compound	symmetry	case	method	remark	result
trigonal WMoSeTe3	P3m1	ε_biax = -1% in the (0001) plane	rev-vdW-DF2	-	V/N 24 A^3/atom
tetragonal K2MnCoF6	P4/mmm	uniaxial strain ε = +0.8% along [100]	DFT (PBEsol)	not the ground state	unit cell dimension c 8.262 Å; density 3.689 g cm⁻³; average nearest-neighbor distance 2.194 Å; shortest center-to-vertex distance in the Co coordination polyhedron 2.031 Å; first-shell Co bond distance (max.) 2.053 Å; mean ε_trans -0.260 %
monoclinic In2Ga5AlN8	Cm	ε_biax = +4.5% in the (100) plane	GLLB-SC	-	calculated bandgap energy 1.9 eV
AlSe	C2/m	-	rev-vdW-DF2	without LO-TO splitting	highest optical phonon frequency at Γ 448 1/cm